Computed values

a-GaZnO (Ga:Zn = 1:1), Ga atom (bonded to 4 O; 3.50 Å from the defect) at an O vacancy holding one H (charge -1; as H on metal; the missing O was bonded to 1 Ga and 3 Zn; nearest metals Ga at 1.5 Å, Zn at 1.7 Å, Zn at 1.8 Å, Zn at 2.0 Å and Ga at 3.3 Å) by HSE06 on r²SCAN geometries (remark: such values missed their lab check; a learned potential made the glass; metals trap two of the electrons, and in HSE06 such forms are almost never as stable as charge +1) => nuclear quadrupole coupling constant C_Q of ⁷¹Ga 13.7 MHz
amorphous Ga2O3, Ga atom (bonded to 5 O at 1.92 to 1.99 Å) (the higher in coupling of 2 such), defect-free, quenched sample 2 by r²SCAN with semicore states (remark: such values missed their lab check; a learned potential made the glass) => nuclear quadrupole coupling constant C_Q of ⁷¹Ga -13.7 MHz
amorphous 4:2:3 indium-gallium-zinc oxide, Ga atom (bonded to 5 O; to 4 O without the defect; 3.50 Å from the defect) at an O vacancy (charge +2; the missing O was bonded to 4 In; nearest metals In at 2.3 Å, In at 2.3 Å, In at 2.6 Å, In at 2.6 Å and In at 3.3 Å) by LAK on r²SCAN geometries (remark: such values missed their lab check; a learned potential made the glass) => nuclear quadrupole coupling constant C_Q of ⁷¹Ga -23.7 MHz
InGaZnO4 (amorphous, low density, 5.24 g/cm³), Ga atom (bonded to 4 O; 3.75 Å from the defect) at interstitial H (charge +1; as a hydroxyl; nearest metals In at 2.6 Å, In at 2.7 Å, Ga at 3.0 Å, Ga at 3.1 Å and Zn at 3.1 Å) by r²SCAN (remark: such values missed their lab check; a learned potential made the glass) => nuclear quadrupole coupling constant C_Q of ⁷¹Ga 18.7 MHz, electric field gradient asymmetry parameter 0.42
amorphous In-Ga-Zn oxide (In:Ga:Zn = 1:3:2), Ga atom (with a share of the trapped electrons; neighbours O at 1.83, 1.88 and 1.89 Å; nearest metal In at 2.57 Å; 2.67 Å from the defect) at an O vacancy holding one H (charge -1; as H on metal; the missing O was bonded to 2 Ga and 1 Zn; nearest metals Zn at 1.9 Å, Ga at 2.0 Å, Ga at 2.7 Å, Ga at 3.2 Å and In at 3.4 Å) by r²SCAN (remark: such values missed their lab check; a learned potential made the glass; metals trap two of the electrons, and in HSE06 such forms are almost never as stable as charge +1) => nuclear quadrupole coupling constant C_Q of ⁷¹Ga -15.0 MHz, electric field gradient asymmetry parameter 0.53
amorphous In-Ga-Zn oxide (In:Ga:Zn = 2:1:1), Ga atom (bonded to 4 O; 3.86 Å from the defect) at interstitial H (charge -1; as a hydroxyl; nearest metals Ga at 2.4 Å, Zn at 2.6 Å, Ga at 2.6 Å, Ga at 2.6 Å and In at 2.9 Å) by r²SCAN (remark: such values missed their lab check; a learned potential made the glass; the structure isn't a minimum in HSE06; metals trap two of the electrons, and in HSE06 such forms are almost never as stable as charge +1; includes a lasting rearrangement of the glass; the sign means little, as η is near 1) => nuclear quadrupole coupling constant C_Q of ⁷¹Ga 20.6 MHz, electric field gradient asymmetry parameter 0.95
amorphous 2:1:2 indium-gallium-zinc oxide, Ga atom (bonded to 4 O; 3.71 Å from the defect) at an O vacancy (charge 0; the missing O was bonded to 3 In; nearest metals In at 1.8 Å, In at 1.9 Å, In at 2.5 Å, In at 3.2 Å and Zn at 3.5 Å) by LAK on r²SCAN geometries (remark: such values missed their lab check; a learned potential made the glass) => nuclear quadrupole coupling constant C_Q of ⁷¹Ga -18.1 MHz
amorphous In-Ga-Zn oxide (In:Ga:Zn = 1:1:2), Ga atom (bonded to 4 O; 2.93 Å from the defect) at an O vacancy (charge +2; the missing O was bonded to 2 Ga and 1 Zn; nearest metals Zn at 1.9 Å, Ga at 2.2 Å, Zn at 2.5 Å, Zn at 2.6 Å and Ga at 2.9 Å) by r²SCAN (remark: such values missed their lab check; a learned potential made the glass; includes a lasting rearrangement of the glass) => nuclear quadrupole coupling constant C_Q of ⁷¹Ga -11.2 MHz, electric field gradient asymmetry parameter 0.47
amorphous 1:3:6 indium-gallium-zinc oxide, Ga atom (bonded to 4 O; 2.34 Å from the defect) at interstitial H (charge -1; as H on metal; nearest metals Zn at 1.6 Å, Zn at 1.7 Å, Ga at 2.3 Å, Zn at 2.9 Å and Zn at 3.0 Å) by HSE06 on r²SCAN geometries (remark: such values missed their lab check; a learned potential made the glass; usually not the lowest form at this charge) => nuclear quadrupole coupling constant C_Q of ⁷¹Ga -20.1 MHz
a-GaZnO (Ga:Zn = 5:1), Ga atom (bonded to 4 O; 3.87 Å from the defect) (the lower in coupling of 2 such) at an O vacancy holding one H (charge -1; as H on metal; the missing O was bonded to 3 Ga; nearest metals Ga at 1.6 Å, Ga at 1.8 Å, Ga at 2.1 Å, Ga at 3.4 Å and Ga at 3.4 Å) by LAK on r²SCAN geometries (remark: such values missed their lab check; a learned potential made the glass; metals trap two of the electrons, and in HSE06 such forms are almost never as stable as charge +1) => nuclear quadrupole coupling constant C_Q of ⁷¹Ga 8.0 MHz
amorphous 1:4:1 indium-gallium-zinc oxide, Ga atom (neighbours O at 1.86, 1.86 and 1.88 Å; H at 1.60 Å; nearest metal Ga at 3.02 Å; 1.6 Å from the defect) at an O vacancy holding two H (charge 0; as two H on metals; the missing O was bonded to 3 Ga; nearest metals Ga at 1.8 Å, Ga at 2.0 Å, Ga at 2.4 Å, Ga at 2.8 Å and Zn at 3.2 Å) by HSE06 on r²SCAN geometries (remark: such values missed their lab check; a learned potential made the glass) => nuclear quadrupole coupling constant C_Q of ⁷¹Ga 18.8 MHz, electric field gradient asymmetry parameter 0.79
amorphous 2:2:1 indium-gallium-zinc oxide, Ga atom (bonded to 4 O; 2.89 Å from the defect) at interstitial H (charge +1; as a hydroxyl; nearest metals Zn at 2.4 Å, In at 2.6 Å, In at 2.7 Å, Zn at 2.8 Å and Ga at 2.9 Å) by HSE06 on r²SCAN geometries (remark: such values missed their lab check; a learned potential made the glass) => nuclear quadrupole coupling constant C_Q of ⁷¹Ga 21.5 MHz
amorphous 4:1:1 indium-gallium-zinc oxide, Ga atom (bonded to 5 O at 1.83 to 2.08 Å), melt-quench model no. 3, without defects by r²SCAN with semicore states (remark: such values missed their lab check; a learned potential made the glass) => nuclear quadrupole coupling constant C_Q of ⁷¹Ga 14.2 MHz
a-InGaO (In:Ga = 1:5), Ga atom (bonded to 4 O; to 5 O without the defect; 1.97 Å from the defect) at an O vacancy (charge +2; the missing O was bonded to 1 In and 2 Ga; nearest metals Ga at 2.0 Å, In at 2.4 Å, Ga at 2.5 Å, Ga at 3.4 Å and Ga at 3.7 Å) by LAK on r²SCAN geometries (remark: such values missed their lab check; a learned potential made the glass; the structure isn't a minimum in HSE06; includes a lasting rearrangement of the glass) => nuclear quadrupole coupling constant C_Q of ⁷¹Ga 39.3 MHz
amorphous Ga-Zn oxide (Ga:Zn = 1:5), Ga atom (neighbours O at 1.77, 1.78 and 1.79 Å; nearest metal Zn at 3.07 Å; 2.04 Å from the defect) at an O vacancy (charge +2; the missing O was bonded to 1 Ga and 2 Zn; nearest metals Zn at 2.0 Å, Ga at 2.0 Å, Zn at 2.5 Å, Zn at 3.2 Å and Ga at 3.2 Å) by r²SCAN (remark: such values missed their lab check; a learned potential made the glass) => nuclear quadrupole coupling constant C_Q of ⁷¹Ga 62.4 MHz, electric field gradient asymmetry parameter 0.05
a-InGaO (In:Ga = 2:1), Ga atom (bonded to 4 O; to 5 O without the defect; 2.45 Å from the defect) at interstitial H (charge -1; as H on metal; nearest metals In at 1.9 Å, Ga at 2.4 Å, In at 2.6 Å, Ga at 2.9 Å and In at 3.0 Å) by HSE06 on r²SCAN geometries (remark: such values missed their lab check; a learned potential made the glass; usually not the lowest form at this charge) => nuclear quadrupole coupling constant C_Q of ⁷¹Ga -18.6 MHz
a-GaZnO (Ga:Zn = 1:2), Ga atom (bonded to 5 O; to 4 O without the defect; 3.92 Å from the defect) at interstitial H (charge -1; as H on metal; nearest metals Zn at 1.6 Å, Zn at 1.6 Å, Zn at 2.6 Å, Zn at 2.8 Å and Zn at 3.5 Å) by LAK on r²SCAN geometries (remark: such values missed their lab check; a learned potential made the glass; usually not the lowest form at this charge; includes a lasting rearrangement of the glass) => nuclear quadrupole coupling constant C_Q of ⁷¹Ga 22.8 MHz
a-InGaO (In:Ga = 1:1), Ga atom (bonded to 4 O at 1.82 to 1.88 Å), melt-quench model no. 1, without defects by LAK on r²SCAN geometries (remark: such values missed their lab check; a learned potential made the glass) => nuclear quadrupole coupling constant C_Q of ⁷¹Ga 11.7 MHz
amorphous In-Ga-Zn oxide (In:Ga:Zn = 3:2:1), Ga atom (bonded to 4 O at 1.81 to 1.94 Å), defect-free, quenched sample 2 by LAK on r²SCAN geometries (remark: such values missed their lab check; a learned potential made the glass) => nuclear quadrupole coupling constant C_Q of ⁷¹Ga 26.8 MHz
a-InGaO (In:Ga = 3:1), Ga atom (bonded to 4 O; 3.99 Å from the defect) at interstitial H (charge -1; as H on metal; nearest metals In at 1.8 Å, In at 2.1 Å, In at 3.1 Å, In at 3.5 Å and In at 3.7 Å) by r²SCAN (remark: such values missed their lab check; a learned potential made the glass; usually not the lowest form at this charge) => nuclear quadrupole coupling constant C_Q of ⁷¹Ga 17.5 MHz, electric field gradient asymmetry parameter 0.57
amorphous 1:2:1 indium-gallium-zinc oxide, Ga atom (bonded to 4 O; to 5 O without the defect; 2.37 Å from the defect) at an O vacancy holding one H (charge +1; as H on metal; the missing O was bonded to 1 In, 2 Ga and 1 Zn; nearest metals Zn at 1.9 Å, In at 2.0 Å, Ga at 2.4 Å, Ga at 2.9 Å and Ga at 3.2 Å) by HSE06 on r²SCAN geometries (remark: such values missed their lab check; a learned potential made the glass; includes a lasting rearrangement of the glass) => nuclear quadrupole coupling constant C_Q of ⁷¹Ga 24.6 MHz